| Compound | Space group | Method | Result |
|---|---|---|---|
| tetragonal MgScNO | P4/mmm, no. 123 | r²SCAN | bulk modulus K 189 GPa |
| Hf2Ti3Pt | R-3m | PBEsol | wavenumber of the lowest-lying optical phonon at the Brillouin zone centre (negative if imaginary) 80.05 cm^-1 |